Crystal  Space group  System  Functional  Remark  Result
Ta2AlC MAX phase  P6_3/mmc  r2SCAN structure  PBEsol + Boltzmann transport with a constant relaxation time  the same calculation in r2SCAN missed its lab check on Hall coefficients for a constant mean free path; so anisotropic that a polycrystal's value can lie far from the mean  ordinary Hall effect (OHE) coefficient in a weak a-axis magnetic field at 295 K (negative for electrons) -3.99 ×10⁻¹⁰ m³/C; ordinary part of the weak-field Hall coefficient at 295 K for H//c (R_H < 0 if electron-like) -0.394 ×10⁻¹⁰ m³/C; ordinary ⟨R_H⟩ (295 K, B → 0, orientation average) -2.79 ×10⁻¹⁰ m³/C
Ni8Bi8SI  P4  r2SCAN structure  LAK + Boltzmann transport with a constant relaxation time  the same calculation in r2SCAN missed its lab check on Hall coefficients for a constant mean free path; a component's sign depends on the scattering that is assumed; so anisotropic that a polycrystal's value can lie far from the mean  ordinary Hall effect (OHE) coefficient in a weak a-axis magnetic field at 295 K (negative for electrons) -1.53 ×10⁻¹⁰ m³/C; ordinary part of the weak-field Hall coefficient at 295 K for H//c (R_H < 0 if electron-like) -23.5 ×10⁻¹⁰ m³/C; ordinary ⟨R_H⟩ (295 K, B → 0, orientation average) -8.86 ×10⁻¹⁰ m³/C
BaAu2Sn2  P4/nmm  r2SCAN structure  PBEsol + Boltzmann transport with a constant relaxation time  the same calculation in r2SCAN missed its lab check on Hall coefficients for a constant mean free path; so anisotropic that a polycrystal's value can lie far from the mean  ordinary Hall effect (OHE) coefficient in a weak a-axis magnetic field at 295 K (negative for electrons) 5.96 ×10⁻¹⁰ m³/C; ordinary part of the weak-field Hall coefficient at 295 K for H//c (R_H < 0 if electron-like) -1.93 ×10⁻¹⁰ m³/C; ordinary ⟨R_H⟩ (295 K, B → 0, orientation average) 3.33 ×10⁻¹⁰ m³/C
CaRu2Ge2  I4/mmm  r2SCAN structure  PBEsol + Boltzmann transport with a constant relaxation time  the same calculation in r2SCAN missed its lab check on Hall coefficients for a constant mean free path; so anisotropic that a polycrystal's value can lie far from the mean  ordinary Hall effect (OHE) coefficient in a weak a-axis magnetic field at 295 K (negative for electrons) -8.96 ×10⁻¹⁰ m³/C; ordinary part of the weak-field Hall coefficient at 295 K for H//c (R_H < 0 if electron-like) 2.58 ×10⁻¹⁰ m³/C; ordinary ⟨R_H⟩ (295 K, B → 0, orientation average) -5.11 ×10⁻¹⁰ m³/C
Pd2Al  Pnma  r2SCAN structure, axes b < a < c  HSE06 + Boltzmann transport with a constant relaxation time  the same calculation in r2SCAN missed its lab check on Hall coefficients for a constant mean free path; the mean Hall coefficient's sign depends on the scattering that is assumed  ordinary Hall effect (OHE) coefficient in a weak a-axis magnetic field at 295 K (negative for electrons) 1.78 ×10⁻¹⁰ m³/C; ordinary Hall coefficient R_0 at 295 K in a weak field parallel to b (negative for electron-like carriers) -0.293 ×10⁻¹⁰ m³/C; ordinary part of the weak-field Hall coefficient at 295 K for H//c (R_H < 0 if electron-like) 1.83 ×10⁻¹⁰ m³/C; ordinary ⟨R_H⟩ (295 K, B → 0, orientation average) 1.10 ×10⁻¹⁰ m³/C
SrPd2Si2  I4/mmm  r2SCAN structure  PBEsol + Boltzmann transport with a constant relaxation time  the same calculation in r2SCAN missed its lab check on Hall coefficients for a constant mean free path; a component's sign depends on the scattering that is assumed  ordinary Hall effect (OHE) coefficient in a weak a-axis magnetic field at 295 K (negative for electrons) 1.06 ×10⁻¹⁰ m³/C; ordinary part of the weak-field Hall coefficient at 295 K for H//c (R_H < 0 if electron-like) -0.379 ×10⁻¹⁰ m³/C; ordinary ⟨R_H⟩ (295 K, B → 0, orientation average) 0.583 ×10⁻¹⁰ m³/C
RhSi  Pnma  r2SCAN structure, axes b < a < c  r2SCAN + SOC + Boltzmann transport with a constant mean free path  the same calculation in r2SCAN missed its lab check; the mean Hall coefficient's sign depends on the scattering that is assumed; so anisotropic that a polycrystal's value can lie far from the mean  ordinary Hall effect (OHE) coefficient in a weak a-axis magnetic field at 295 K (negative for electrons) 1.16 ×10⁻¹⁰ m³/C; ordinary Hall coefficient R_0 at 295 K in a weak field parallel to b (negative for electron-like carriers) 2.50 ×10⁻¹⁰ m³/C; ordinary part of the weak-field Hall coefficient at 295 K for H//c (R_H < 0 if electron-like) -4.35 ×10⁻¹⁰ m³/C; ordinary ⟨R_H⟩ (295 K, B → 0, orientation average) -0.231 ×10⁻¹⁰ m³/C
bcc Rb  -  r2SCAN structure  r2SCAN + SOC + Boltzmann transport with a constant relaxation time  the same calculation in r2SCAN missed its lab check on Hall coefficients for a constant mean free path  weak-field ordinary Hall coefficient at 295 K -5.91 ×10⁻¹⁰ m³/C